Relaxed structures from a DFT study of interstitial O near the interface of amorphous HfO2 on amorphous In2O3

They can include metastable forms and reference structures, such as a clean host or a free molecule. Learned potentials proposed many of the starting structures, and made any amorphous part.

A periodic cell (Hf40In52O159), relaxed in r2SCAN:
251
Lattice="11 0 0 0 11 0 0 0 26.2338" pbc="T T T"
Hf 7.702 8.139 0.176
O 5.848 9.484 0.231
Hf 5.537 5.508 0.275
O 9.514 7.161 0.252
O 10.957 4.584 0.396
O 3.851 6.478 0.502
In 9.831 0.241 0.617
O 1.057 0.84 0.558
In 1.776 5.703 0.557
O 7.718 0.893 0.738
O 2.687 3.689 0.98
O 2.788 9.667 1.106
In 5.716 0.365 1.366
In 0.735 2.922 1.411
In 4.337 8.309 1.391
O 3.768 1.288 1.564
O 6.47 7.185 1.589
O 8.655 9.374 1.614
O 9.887 1.99 1.887
In 10.671 8.316 1.875
In 7.903 2.873 2.032
O 5.518 4.614 2.048
O 1.429 7.219 2.093
In 2.129 0.164 2.42
O 6.071 2.034 2.632
In 4.156 3.072 2.681
O 0.949 4.732 2.89
O 0.208 10.157 3.027
O 8.143 4.698 3.142
O 5.594 10.157 3.168
O 1.349 1.944 3.287
O 4.267 7.419 3.341
In 7.496 9.228 3.279
In 6.275 5.982 3.434
In 10.098 5.352 3.597
O 9.78 7.461 3.67
In 2.348 6.409 3.763
In 10.271 1.432 3.918
O 8.224 1.951 4.066
O 3.459 4.503 4.153
O 6.849 7.696 4.44
O 2.752 10.559 4.455
In 6.29 0.941 4.556
O 4.327 2 4.642
In 1.522 3.607 4.665
O 10.375 3.418 4.76
In 4.314 8.976 4.834
In 0.905 9.618 4.943
O 7.827 10.429 4.931
O 2.317 8.016 5.192
In 8.194 3.627 5.379
O 6.326 5.056 5.413
O 1.204 5.603 5.536
In 8.593 7.421 5.53
O 10.713 0.392 5.664
O 9.168 5.482 5.66
In 4.753 3.711 5.81
In 3.214 0.848 6.142
O 6.676 2.389 6.206
O 5.093 10.664 6.154
O 1.823 2.517 6.401
O 0.13 8.661 6.629
In 8.918 10.732 6.647
O 4.53 7.912 6.697
O 9.686 8.767 6.653
In 10.695 4.948 6.997
In 2.524 6.771 6.989
O 4.069 5.176 7.216
O 7.387 7.801 7.192
In 5.873 6.295 7.285
O 4.199 2.345 7.473
O 9.661 3.082 7.457
In 0.348 1.593 7.56
O 1.935 10.936 7.669
In 5.998 1.395 7.901
In 5.686 9.32 7.897
O 1.505 5.003 8.107
O 7.383 10.781 8.094
O 10.047 6.405 8.35
O 10.137 0.101 8.383
In 2.956 3.647 8.544
O 7.245 5.132 8.624
O 1.766 7.666 8.705
In 0.483 9.32 8.699
O 4.728 10.967 9.035
In 8.263 7.192 9.059
O 5.877 7.65 9.168
In 8.718 3.506 9.348
O 1.519 2.191 9.381
In 2.706 0.402 9.645
O 6.635 2.372 9.638
In 0.69 6.05 9.72
O 9.608 8.86 9.708
In 8.647 10.796 9.998
O 10.441 4.371 10.069
O 4.046 4.235 10.169
In 6.046 4.45 10.234
O 1.402 10.035 10.519
O 9.345 1.795 10.638
In 5.613 0.804 10.899
O 6.708 9.998 10.864
In 0.369 2.872 11.111
O 7.933 7.296 11.17
In 5.692 7.996 11.209
O 7.852 4.25 11.321
O 3.591 7.431 11.322
O 3.641 1.173 11.37
O 0.479 7.147 11.464
O 1.69 4.712 11.557
O 5.752 5.884 11.77
In 9.699 8.257 11.812
In 2.01 8.59 11.902
In 3.664 5.418 11.975
O 9.062 10.281 12.07
In 8.309 2.577 12.441
O 6.755 1.189 12.538
In 7.692 5.856 12.746
O 0.978 1.585 12.753
O 10.246 3.671 12.902
In 0.234 5.503 12.944
In 3.048 2.263 13.074
O 4.482 3.707 13.12
O 5.855 8.676 13.22
In 7.228 10.251 13.235
O 0.222 9.04 13.304
In 10.526 10.995 13.32
O 9.514 6.788 13.411
O 3.142 9.092 13.58
O 9.29 1.558 14.029
O 7.228 3.506 14.179
O 1.63 3.916 14.237
O 4.001 6.089 14.182
O 3.666 1.024 14.621
Hf 0.138 2.655 14.62
O 6.741 6.038 14.588
O 0.8 6.434 14.738
Hf 4.54 8.102 14.735
O 8.752 9.285 14.691
Hf 5.42 4.339 14.806
In 2.263 10.443 14.855
O 0.515 0.547 15.149
Hf 10.46 8.032 15.128
O 6.912 0.36 15.158
Hf 2.449 5.513 15.528
Hf 7.952 2.218 15.616
O 9.703 3.649 15.658
O 1.218 8.828 15.729
O 3.613 3.866 15.938
O 6.182 8.436 15.872
O 3.879 9.763 16.105
Hf 4.945 0.635 16.201
O 5.917 2.615 16.261
O 9.258 6.55 16.276
O 3.359 7.188 16.347
Hf 7.17 6.847 16.447
Hf 8.099 10.085 16.489
O 9.15 0.845 16.598
O 0.903 2.45 16.617
O 5.717 5.373 16.712
O 10.074 9.405 16.905
Hf 9.415 4.752 17.289
Hf 0.099 0.758 17.402
O 1.748 5.065 17.372
Hf 2.289 8.526 17.394
O 8.056 3.245 17.474
O 6.267 10.731 17.486
O 3.679 1.185 17.633
Hf 2.584 3.13 17.645
O 7.865 8.378 17.769
O 1.55 10.425 17.867
Hf 6.256 3.995 17.999
O 0.672 7.493 18.137
O 7.667 5.626 18.245
O 4.413 3.456 18.555
O 10.621 4.457 18.794
Hf 9.928 8.622 18.8
O 8.493 10.386 18.82
O 10.092 1.559 19.04
O 1.507 1.672 18.96
Hf 6.583 9.675 19.119
O 3.176 9.041 19.217
Hf 2.937 0.158 19.367
Hf 1.222 5.829 19.368
O 5.85 7.836 19.372
O 2.14 3.893 19.636
O 3.165 6.264 19.571
O 9.091 7.174 19.894
O 4.974 10.722 19.902
Hf 0.25 2.927 20.128
O 6.156 4.465 20.082
Hf 7.166 6.399 20.199
O 10.521 9.889 20.238
Hf 8.949 0.6 20.421
Hf 4.101 3.672 20.518
Hf 4.042 7.664 20.513
O 7.214 1.794 20.583
O 0.542 7.405 20.66
O 3.679 1.705 20.778
O 7.192 10.239 21.052
O 0.299 4.905 21.187
O 1.943 10.746 21.208
O 9.586 2.489 21.339
O 8.441 5.132 21.293
Hf 5.631 0.774 21.524
O 5.497 6.634 21.509
Hf 0.867 9.09 21.72
Hf 7.464 3.482 21.819
Hf 9.921 6.523 21.827
O 1.095 2.458 21.99
O 3.205 4.723 21.979
O 7.814 7.6 21.968
O 5.384 2.848 22.143
O 2.812 8.047 22.056
O 9.339 0.114 22.364
O 10.03 8.519 22.627
O 4.266 10.92 22.718
Hf 2.476 1.052 22.813
Hf 8.057 9.552 22.866
Hf 1.329 4.437 23.018
O 6.479 4.766 23.198
O 0.649 6.446 23.223
Hf 10.24 1.777 23.278
Hf 6.521 6.788 23.358
O 6.795 0.313 23.505
O 8.222 2.773 23.51
Hf 4.458 4.387 23.599
O 6.173 8.818 23.63
O 0.819 0.586 23.819
O 2.997 2.816 23.801
O 1.175 9.027 23.809
O 9.199 6.28 23.876
O 10.763 3.644 24.001
O 4.596 6.414 23.996
Hf 2.647 7.299 24.014
O 2.507 5.221 24.505
Hf 5.041 10.299 24.52
Hf 10.482 7.868 24.669
O 8.592 9.008 24.778
O 3.143 0.42 24.857
O 3.542 8.906 24.91
O 9.36 1.109 25.01
Hf 7.435 1.766 25.09
In 9.386 4.736 25.293
O 6.914 6.538 25.396
O 4.973 3.87 25.496
Hf 1.787 10.077 25.546
O 5.484 1.131 25.56
O 1.286 7.383 25.604
In 3.526 2.248 25.856
O 7.84 3.592 26.18
O 10.877 9.497 26.224

A periodic cell (Hf40In52O159, charge +1, net moment 1 μB), relaxed in r2SCAN:
251
Lattice="11 0 0 0 11 0 0 0 26.2338" pbc="T T T"
O 10.834 9.529 0
O 9.516 7.134 0.237
Hf 7.7 8.12 0.202
Hf 5.696 5.429 0.298
O 5.821 9.424 0.302
O 0.018 4.614 0.516
O 1.026 0.879 0.554
In 1.862 5.687 0.555
O 3.97 6.342 0.6
In 9.795 0.276 0.658
O 7.688 0.962 0.817
O 2.764 3.649 0.993
O 2.668 9.748 1.065
In 4.129 8.312 1.223
In 0.776 2.901 1.403
In 5.748 0.299 1.456
O 3.82 1.243 1.589
O 6.644 7.033 1.669
O 8.636 9.338 1.658
O 6.034 4.263 1.848
O 9.887 2.024 1.911
In 10.682 8.353 1.877
O 1.454 7.281 1.987
In 7.869 2.849 2.082
In 2.104 0.173 2.454
In 4.304 3.045 2.612
O 6.08 1.887 2.909
O 1.228 4.811 3.001
O 0.208 10.184 3.108
O 4.051 7.83 3.247
O 1.348 1.974 3.267
O 8.35 4.57 3.273
In 7.432 8.959 3.282
O 5.718 10.153 3.294
In 6.548 5.744 3.449
O 4.471 5.004 3.497
In 10.286 5.294 3.703
O 10.017 7.402 3.703
In 2.264 6.689 3.775
In 10.365 1.437 3.937
O 8.354 1.88 4.188
O 7.101 7.42 4.53
O 2.679 10.664 4.523
In 6.578 0.75 4.634
O 3.738 2.554 4.649
In 1.75 3.615 4.698
O 3.619 5.25 4.672
O 10.549 3.428 4.831
In 4.242 9.151 4.827
O 8.005 10.143 4.952
In 0.807 9.648 5.104
O 2.242 8.132 5.367
In 8.335 3.588 5.484
O 6.531 4.97 5.541
O 1.289 5.607 5.627
In 8.95 7.513 5.597
O 10.713 0.45 5.745
O 9.323 5.503 5.772
In 4.875 3.774 5.934
In 3.146 0.98 6.131
O 6.629 2.353 6.125
O 5.103 10.855 6.087
O 10.411 8.81 6.525
O 1.743 2.644 6.586
O 4.689 8.002 6.607
In 9.026 10.448 6.698
In 10.857 4.815 7.018
In 2.674 6.706 6.983
In 6.071 6.386 7.123
O 7.676 7.861 7.233
O 9.6 3.071 7.45
O 4.259 5.241 7.403
O 4.206 2.348 7.47
In 0.278 1.567 7.587
O 1.88 10.914 7.605
In 6 1.342 7.815
In 5.735 9.333 7.918
O 7.406 10.746 8.049
O 1.608 5.011 8.195
O 10.119 0.052 8.44
In 2.952 3.561 8.597
O 7.279 5.159 8.628
O 10.085 6.195 8.553
O 1.682 7.656 8.553
In 0.396 9.254 8.604
O 4.701 10.94 8.955
O 5.943 7.635 9.122
In 8.229 7.139 9.163
In 8.641 3.498 9.325
O 1.464 2.142 9.427
O 6.612 2.378 9.541
In 2.655 0.314 9.591
O 9.568 8.793 9.694
In 0.911 6.061 9.825
O 10.394 4.454 9.961
In 8.636 10.78 10.008
In 5.982 4.494 10.156
O 4.014 4.073 10.276
O 1.366 9.941 10.427
O 9.332 1.844 10.608
In 5.607 0.815 10.794
O 6.671 9.995 10.797
In 0.324 2.876 11.114
O 7.881 7.316 11.238
O 3.501 7.396 11.238
In 5.627 7.984 11.173
O 3.635 1.028 11.309
O 7.782 4.262 11.285
O 1.633 4.748 11.517
O 0.451 7.161 11.499
O 5.697 5.89 11.732
In 9.672 8.265 11.838
In 1.971 8.619 11.915
In 3.635 5.403 12.013
O 9.01 10.293 12.056
In 8.259 2.602 12.415
O 6.705 1.211 12.468
O 1.03 1.691 12.787
O 10.2 3.704 12.815
In 7.636 5.843 12.766
In 3.097 2.166 12.962
In 0.202 5.531 13.001
O 4.405 3.703 13.153
O 5.791 8.687 13.169
In 7.123 10.276 13.188
O 0.19 9.043 13.318
O 9.468 6.793 13.436
O 3.12 9.093 13.569
In 10.248 10.86 13.62
O 9.253 1.63 14.013
O 7.185 3.533 14.156
O 3.957 6.118 14.172
O 1.498 4.094 14.261
O 3.66 1.025 14.594
Hf 0.143 2.684 14.578
O 6.668 6.06 14.594
O 8.778 9.424 14.633
Hf 4.52 8.132 14.745
Hf 5.37 4.348 14.826
O 0.772 6.521 14.78
In 2.235 10.472 14.819
O 6.875 0.389 15.131
O 0.494 0.583 15.163
Hf 10.444 8.035 15.169
Hf 2.414 5.557 15.545
Hf 7.925 2.252 15.609
O 9.672 3.671 15.628
O 1.188 8.899 15.737
O 6.225 8.494 15.806
O 3.56 3.894 15.933
O 3.862 9.79 16.084
Hf 4.913 0.66 16.2
O 5.884 2.647 16.251
O 9.193 6.564 16.266
O 3.345 7.239 16.348
Hf 7.127 6.865 16.466
Hf 8.042 10.104 16.491
O 9.125 0.854 16.57
O 0.89 2.496 16.589
O 5.674 5.389 16.728
O 9.999 9.359 16.88
Hf 9.388 4.763 17.275
Hf 0.08 0.826 17.409
O 1.723 5.103 17.385
Hf 2.255 8.57 17.396
O 8.03 3.262 17.464
O 6.238 10.765 17.483
O 3.636 1.204 17.623
Hf 2.554 3.168 17.653
O 7.802 8.4 17.773
O 1.482 10.456 17.895
Hf 6.232 4.014 18.013
O 0.64 7.522 18.115
O 7.641 5.641 18.248
O 4.388 3.466 18.558
O 10.593 4.483 18.785
Hf 9.899 8.65 18.809
O 8.471 10.414 18.804
O 1.475 1.721 18.949
O 10.056 1.601 19.038
Hf 6.556 9.71 19.13
O 3.156 9.095 19.2
Hf 2.908 0.197 19.377
Hf 1.191 5.861 19.366
O 5.819 7.873 19.366
O 2.117 3.931 19.643
O 3.125 6.321 19.555
O 9.047 7.219 19.899
O 4.952 10.756 19.916
Hf 0.218 2.965 20.139
O 6.124 4.49 20.084
Hf 7.137 6.427 20.204
O 10.481 9.928 20.245
Hf 8.934 0.618 20.429
Hf 4.076 3.689 20.526
Hf 4.011 7.712 20.498
O 7.193 1.815 20.587
O 0.496 7.446 20.635
O 3.639 1.729 20.797
O 7.186 10.257 21.056
O 0.266 4.928 21.189
O 1.901 10.785 21.207
O 8.422 5.157 21.278
O 9.57 2.506 21.35
Hf 5.622 0.795 21.55
O 5.461 6.676 21.489
Hf 0.834 9.12 21.716
Hf 7.44 3.51 21.82
Hf 9.898 6.545 21.833
O 1.066 2.489 22.003
O 3.178 4.747 21.977
O 7.79 7.615 21.992
O 2.78 8.108 22.038
O 5.362 2.871 22.144
O 9.323 0.137 22.38
O 10.009 8.541 22.633
O 4.239 10.928 22.726
Hf 2.459 1.086 22.81
Hf 8.041 9.576 22.887
Hf 1.313 4.457 23.024
O 6.452 4.811 23.175
O 0.681 6.481 23.178
Hf 10.205 1.809 23.3
Hf 6.45 6.832 23.344
O 6.755 0.342 23.501
O 8.19 2.763 23.492
Hf 4.434 4.419 23.6
O 6.144 8.855 23.639
O 0.803 0.624 23.848
O 2.993 2.838 23.802
O 1.153 9.062 23.81
O 9.263 6.283 23.886
O 4.537 6.461 23.953
Hf 2.607 7.329 23.989
O 10.765 3.664 24.051
O 2.498 5.235 24.522
Hf 5.02 10.324 24.528
Hf 10.472 7.885 24.673
O 3.142 0.45 24.847
O 8.566 9.006 24.795
O 9.311 1.108 25.031
O 3.515 8.908 24.976
Hf 7.422 1.826 25.115
In 9.465 4.809 25.381
O 6.902 6.563 25.368
O 5.033 3.851 25.452
Hf 1.715 10.17 25.515
O 5.505 1.093 25.618
O 1.269 7.354 25.587
In 3.582 2.24 25.854
O 7.919 3.616 26.151

A periodic cell (Hf40In52O159, charge +1, net moment 1 μB), relaxed in r2SCAN:
251
Lattice="11 0 0 0 11 0 0 0 26.2338" pbc="T T T"
O 9.527 7.069 0.172
Hf 7.69 8.055 0.184
Hf 5.788 5.321 0.309
O 10.952 4.487 0.435
In 1.855 5.548 0.427
O 4.026 6.232 0.44
O 5.794 9.334 0.358
In 9.765 0.176 0.637
O 0.974 0.817 0.596
O 7.674 0.935 0.711
O 2.682 3.566 1.002
O 2.694 9.686 1.056
In 4.033 8.146 1.176
In 5.777 0.237 1.465
In 0.688 2.834 1.474
O 8.639 9.375 1.529
O 3.854 1.203 1.643
O 6.815 6.812 1.573
In 10.78 8.168 1.779
In 7.864 2.859 1.911
O 1.643 7.12 1.949
O 9.78 1.865 2.06
O 5.634 4.412 2.093
In 2.142 0.1 2.462
In 4.202 2.988 2.726
O 6.251 1.903 2.809
O 0.936 4.639 2.917
O 0.291 10.004 2.995
O 4.325 7.414 3.174
O 1.343 1.85 3.314
In 7.631 9.073 3.272
O 8.134 4.343 3.367
O 9.765 7.23 3.388
O 5.828 10.182 3.402
In 6.364 5.869 3.462
In 10.06 5.192 3.607
In 2.409 6.304 3.691
In 10.309 1.205 4.006
O 3.468 4.46 4.131
O 6.889 7.593 4.451
O 2.812 10.452 4.495
In 6.229 0.949 4.693
O 4.274 1.992 4.675
O 10.339 3.236 4.746
In 1.512 3.53 4.665
In 4.407 8.896 4.727
In 0.907 9.434 4.933
O 8.804 9.54 4.876
O 8.376 1.217 4.993
O 2.408 7.894 5.117
O 6.274 5.087 5.429
In 8.32 3.468 5.545
O 1.248 5.509 5.538
In 8.8 7.515 5.497
O 10.998 0.243 5.729
O 9.207 5.467 5.673
In 4.724 3.738 5.841
O 10.858 8.021 6.135
In 3.177 0.805 6.157
O 6.564 2.557 6.242
O 5.188 10.764 6.213
O 1.824 2.525 6.44
O 4.623 7.981 6.644
In 9.015 10.692 6.566
In 2.571 6.762 6.946
In 10.754 5.011 7.005
In 5.976 6.343 7.158
O 7.563 7.778 7.181
O 10.187 8.824 7.172
O 4.103 5.229 7.255
O 4.161 2.325 7.498
O 9.671 3.166 7.471
In 0.353 1.606 7.576
O 1.939 10.932 7.743
In 5.993 1.397 7.885
In 5.723 9.365 7.898
O 7.42 10.789 8.012
O 1.527 5.046 8.151
O 10.089 0.205 8.407
In 2.966 3.658 8.544
O 7.249 5.186 8.63
O 10.05 6.285 8.581
O 1.715 7.725 8.585
In 0.467 9.403 8.759
In 8.213 7.266 9.124
O 5.926 7.704 9.146
O 4.732 10.984 9.053
In 8.655 3.566 9.334
O 1.484 2.248 9.403
O 6.633 2.412 9.609
In 2.71 0.446 9.675
In 0.916 6.129 9.809
O 9.573 8.907 9.765
O 10.356 4.58 10.034
In 8.624 10.855 9.975
O 4.011 4.252 10.198
In 6.005 4.522 10.202
O 9.359 1.915 10.625
O 1.392 10.089 10.558
O 6.71 10.057 10.844
In 5.612 0.86 10.889
In 0.326 2.959 11.081
O 7.886 7.368 11.218
In 5.649 8.055 11.192
O 7.8 4.308 11.312
O 3.521 7.465 11.264
O 3.643 1.216 11.376
O 1.643 4.797 11.505
O 0.461 7.226 11.488
O 5.713 5.951 11.745
In 9.663 8.326 11.842
In 3.65 5.466 11.996
In 1.986 8.653 11.955
O 9.046 10.377 12.057
In 8.279 2.644 12.432
O 6.74 1.248 12.533
O 0.965 1.668 12.733
O 10.227 3.742 12.831
In 7.647 5.907 12.754
In 0.197 5.577 12.959
In 3.036 2.296 13.069
O 4.449 3.757 13.12
O 5.816 8.744 13.196
In 7.211 10.304 13.225
In 10.523 0.071 13.293
O 0.188 9.105 13.313
O 9.479 6.839 13.419
O 3.133 9.15 13.594
O 9.28 1.637 14.011
O 7.207 3.581 14.17
O 1.59 4.003 14.202
O 3.958 6.147 14.159
O 3.645 1.076 14.624
Hf 0.122 2.714 14.607
O 6.675 6.111 14.58
O 0.77 6.501 14.746
Hf 4.533 8.155 14.739
O 8.722 9.34 14.674
Hf 5.39 4.388 14.809
In 2.247 10.5 14.875
O 6.889 0.414 15.148
O 0.496 0.608 15.127
Hf 10.428 8.097 15.134
Hf 2.419 5.568 15.519
Hf 7.931 2.268 15.597
O 9.685 3.718 15.622
O 1.195 8.885 15.718
O 3.577 3.914 15.921
O 6.181 8.506 15.859
O 3.871 9.809 16.101
Hf 4.929 0.676 16.201
O 5.892 2.666 16.244
O 9.218 6.6 16.264
O 3.341 7.235 16.337
Hf 7.141 6.897 16.448
Hf 8.068 10.132 16.477
O 9.124 0.895 16.58
O 0.874 2.499 16.597
O 5.688 5.415 16.708
O 10.046 9.455 16.891
Hf 9.393 4.798 17.27
Hf 0.066 0.804 17.391
O 8.04 3.29 17.447
O 1.713 5.103 17.357
Hf 2.249 8.557 17.384
O 6.252 10.785 17.489
O 3.653 1.224 17.628
Hf 2.557 3.17 17.633
O 7.847 8.424 17.759
O 1.517 10.467 17.846
Hf 6.233 4.028 17.984
O 0.63 7.523 18.104
O 7.642 5.661 18.23
O 4.387 3.494 18.538
O 10.591 4.479 18.777
Hf 9.896 8.657 18.787
O 8.472 10.423 18.821
O 1.474 1.709 18.942
O 10.058 1.585 19.041
Hf 6.564 9.71 19.115
O 3.137 9.089 19.189
Hf 1.191 5.852 19.341
O 5.826 7.872 19.326
Hf 2.904 0.193 19.351
O 3.125 6.312 19.529
O 2.116 3.922 19.623
O 9.052 7.217 19.885
O 4.943 10.737 19.904
Hf 0.217 2.951 20.119
O 6.139 4.468 20.069
Hf 7.138 6.422 20.176
O 10.497 9.919 20.231
Hf 8.93 0.616 20.435
Hf 4.085 3.685 20.507
Hf 4.011 7.709 20.462
O 7.189 1.804 20.596
O 0.507 7.425 20.62
O 3.658 1.721 20.774
O 7.167 10.256 21.062
O 0.266 4.911 21.17
O 1.915 10.775 21.201
O 8.42 5.144 21.25
O 9.563 2.5 21.353
O 5.454 6.654 21.43
Hf 5.601 0.787 21.52
Hf 0.841 9.105 21.689
Hf 7.437 3.509 21.81
Hf 9.897 6.527 21.796
O 1.065 2.463 21.987
O 3.174 4.71 21.966
O 7.772 7.604 21.969
O 2.784 8.1 22.01
O 5.361 2.856 22.142
O 9.315 0.124 22.386
O 10.009 8.521 22.599
O 4.253 10.934 22.746
Hf 2.45 1.065 22.812
Hf 8.048 9.541 22.87
Hf 1.305 4.428 22.986
O 6.434 4.803 23.157
O 0.688 6.464 23.153
Hf 10.207 1.797 23.295
Hf 6.398 6.828 23.3
O 6.781 0.335 23.541
O 8.183 2.802 23.52
Hf 4.426 4.378 23.599
O 6.132 8.856 23.617
O 0.792 0.605 23.848
O 2.989 2.802 23.8
O 9.261 6.257 23.835
O 4.483 6.439 23.842
O 1.154 9.04 23.791
Hf 2.59 7.297 23.949
O 10.747 3.661 24.003
O 2.481 5.19 24.505
Hf 4.99 10.276 24.541
Hf 10.467 7.851 24.631
O 8.571 8.968 24.766
O 3.115 0.421 24.862
O 9.318 1.147 25.046
Hf 7.37 1.736 25.033
O 3.497 8.869 24.96
In 9.412 4.787 25.319
O 6.842 6.564 25.298
O 5.037 3.769 25.446
Hf 1.704 10.126 25.508
O 5.465 1.022 25.634
O 1.259 7.302 25.575
In 3.569 2.201 25.881
O 7.742 3.745 26.192
O 10.847 9.449 26.201

A periodic cell (Hf40In52O159, charge +1, net moment 1 μB), relaxed in r2SCAN:
251
Lattice="11 0 0 0 11 0 0 0 26.2338" pbc="T T T"
O 10.873 9.481 0.004
O 9.516 7.141 0.237
Hf 7.714 8.128 0.178
O 5.845 9.467 0.247
Hf 5.599 5.451 0.287
O 10.958 4.57 0.43
In 1.801 5.676 0.512
O 3.898 6.413 0.501
In 9.82 0.228 0.615
O 1.051 0.807 0.585
O 7.709 0.903 0.745
O 2.696 3.662 0.981
O 2.782 9.636 1.125
In 4.328 8.268 1.341
In 5.709 0.34 1.378
In 0.749 2.889 1.413
O 3.761 1.258 1.583
O 6.512 7.155 1.601
O 8.661 9.379 1.616
O 9.897 1.971 1.907
In 10.684 8.29 1.881
In 7.905 2.834 2.033
O 5.551 4.575 2.069
O 1.437 7.168 2.072
In 2.122 0.117 2.454
O 6.076 2.002 2.656
In 4.168 3.046 2.682
O 0.979 4.682 2.912
O 0.232 10.095 3.094
O 8.137 4.633 3.202
O 5.598 10.147 3.203
O 1.357 1.911 3.306
O 4.282 7.4 3.319
In 7.499 9.207 3.275
In 6.235 5.998 3.437
In 10.112 5.289 3.552
O 9.701 7.344 3.557
In 2.365 6.382 3.739
In 10.293 1.406 3.939
O 8.249 1.908 4.082
O 3.492 4.496 4.151
O 6.831 7.699 4.469
O 2.756 10.54 4.507
In 6.301 0.927 4.566
O 4.325 1.997 4.657
In 1.565 3.57 4.664
O 10.402 3.403 4.81
In 4.336 8.978 4.806
O 7.825 10.403 4.941
In 0.908 9.579 5.045
O 2.331 7.992 5.175
In 8.182 3.646 5.314
O 6.339 5.08 5.418
In 8.606 7.372 5.481
O 1.262 5.569 5.555
O 10.769 0.417 5.715
O 9.213 5.462 5.718
In 4.776 3.712 5.812
O 9.909 8.909 6.001
In 3.221 0.849 6.154
O 6.687 2.416 6.199
O 5.116 10.691 6.186
O 1.84 2.542 6.453
In 8.934 10.686 6.637
O 4.584 7.922 6.671
O 0.094 8.456 6.78
In 10.769 4.841 6.962
In 2.561 6.751 6.957
O 4.099 5.182 7.225
O 7.539 7.761 7.222
In 5.919 6.31 7.254
O 4.22 2.337 7.477
O 9.717 3.049 7.533
In 0.348 1.563 7.573
O 1.928 10.93 7.691
In 6.011 1.375 7.872
In 5.684 9.332 7.904
O 1.518 4.991 8.14
O 7.395 10.761 8.084
O 10.121 0.042 8.383
In 2.967 3.621 8.521
O 10.047 6.182 8.523
O 7.229 5.129 8.643
O 1.776 7.665 8.657
In 0.48 9.318 8.738
O 4.72 10.962 9.035
In 8.213 7.141 9.14
O 5.9 7.651 9.151
In 8.665 3.496 9.333
O 1.488 2.202 9.4
O 6.637 2.361 9.615
In 2.699 0.404 9.66
O 9.588 8.792 9.686
In 0.896 6.06 9.799
In 8.639 10.769 9.986
O 10.334 4.548 10.077
O 4.006 4.226 10.18
In 6.005 4.433 10.238
O 1.397 10.033 10.535
O 9.376 1.836 10.612
O 6.712 9.982 10.836
In 5.618 0.786 10.882
In 0.337 2.908 11.086
O 7.903 7.305 11.218
In 5.663 7.995 11.207
O 7.814 4.244 11.312
O 3.545 7.423 11.293
O 3.652 1.163 11.365
O 1.65 4.744 11.503
O 0.483 7.175 11.482
O 5.73 5.89 11.758
In 9.689 8.255 11.827
In 3.655 5.422 12.002
In 2.003 8.613 11.952
O 9.074 10.294 12.038
In 8.295 2.582 12.43
O 6.767 1.175 12.513
O 0.979 1.619 12.738
O 10.236 3.692 12.83
In 7.669 5.84 12.766
In 0.217 5.526 12.969
In 3.052 2.245 13.061
O 4.458 3.715 13.119
O 5.835 8.695 13.203
In 7.232 10.248 13.239
In 10.523 0.011 13.317
O 0.211 9.055 13.31
O 9.496 6.789 13.415
O 3.149 9.119 13.595
O 9.295 1.586 14.011
O 7.218 3.53 14.158
O 1.594 3.977 14.207
O 3.98 6.109 14.171
O 3.666 1.039 14.623
Hf 0.139 2.673 14.61
O 6.705 6.059 14.591
O 0.789 6.472 14.747
Hf 4.544 8.123 14.749
O 8.756 9.328 14.668
Hf 5.402 4.351 14.816
In 2.265 10.465 14.883
O 6.91 0.384 15.149
O 0.514 0.571 15.135
Hf 10.453 8.063 15.143
Hf 2.435 5.541 15.532
Hf 7.948 2.237 15.603
O 9.699 3.681 15.622
O 1.217 8.851 15.733
O 3.591 3.885 15.923
O 6.204 8.469 15.853
O 3.89 9.779 16.11
Hf 4.946 0.653 16.207
O 5.911 2.639 16.248
O 9.239 6.569 16.267
O 3.358 7.209 16.346
Hf 7.162 6.864 16.457
Hf 8.09 10.105 16.486
O 9.148 0.866 16.584
O 0.897 2.475 16.597
O 5.707 5.386 16.716
O 10.059 9.408 16.894
Hf 9.414 4.769 17.276
Hf 0.093 0.787 17.403
O 1.736 5.084 17.37
Hf 2.277 8.537 17.405
O 8.057 3.264 17.452
O 6.27 10.757 17.486
O 3.672 1.205 17.63
Hf 2.576 3.15 17.648
O 7.854 8.396 17.767
O 1.54 10.444 17.858
Hf 6.256 4.009 18.002
O 0.658 7.508 18.132
O 7.667 5.637 18.241
O 4.405 3.482 18.545
O 10.612 4.47 18.787
Hf 9.917 8.639 18.803
O 8.492 10.403 18.814
O 1.497 1.696 18.945
O 10.083 1.575 19.04
Hf 6.58 9.692 19.122
O 3.166 9.066 19.213
Hf 2.93 0.177 19.367
Hf 1.209 5.844 19.37
O 5.844 7.853 19.361
O 2.133 3.911 19.635
O 3.149 6.293 19.558
O 9.078 7.197 19.895
O 4.968 10.733 19.902
Hf 0.239 2.944 20.131
O 6.152 4.473 20.078
Hf 7.16 6.412 20.199
O 10.512 9.906 20.24
Hf 8.943 0.612 20.426
Hf 4.096 3.684 20.516
Hf 4.036 7.685 20.502
O 7.206 1.804 20.586
O 0.529 7.42 20.655
O 3.676 1.719 20.767
O 7.189 10.249 21.053
O 0.287 4.915 21.186
O 1.933 10.765 21.204
O 9.578 2.5 21.344
O 8.434 5.143 21.286
Hf 5.621 0.787 21.525
O 5.488 6.648 21.492
Hf 0.86 9.104 21.719
Hf 7.458 3.495 21.822
Hf 9.912 6.534 21.829
O 1.087 2.471 21.99
O 3.195 4.726 21.979
O 7.807 7.605 21.976
O 2.805 8.071 22.044
O 5.375 2.86 22.142
O 9.329 0.127 22.371
O 10.025 8.529 22.629
O 4.259 10.934 22.725
Hf 2.459 1.057 22.821
Hf 8.054 9.56 22.871
Hf 1.32 4.442 23.017
O 6.468 4.78 23.194
O 0.66 6.46 23.212
Hf 10.228 1.79 23.286
Hf 6.492 6.802 23.35
O 6.789 0.326 23.516
O 8.21 2.788 23.519
Hf 4.449 4.387 23.599
O 6.166 8.832 23.628
O 0.802 0.601 23.824
O 2.994 2.814 23.806
O 1.175 9.041 23.809
O 9.22 6.279 23.878
O 10.76 3.656 24.013
O 4.569 6.423 23.956
Hf 2.64 7.306 23.994
O 2.497 5.221 24.514
Hf 5.032 10.302 24.519
Hf 10.484 7.87 24.665
O 8.593 9.014 24.783
O 3.128 0.408 24.866
O 3.545 8.893 24.927
O 9.347 1.128 25.024
Hf 7.42 1.775 25.091
In 9.392 4.751 25.317
O 6.901 6.549 25.385
O 4.984 3.851 25.488
O 5.475 1.118 25.576
O 1.296 7.388 25.601
Hf 1.785 10.058 25.567
In 3.531 2.229 25.86
O 7.814 3.626 26.201
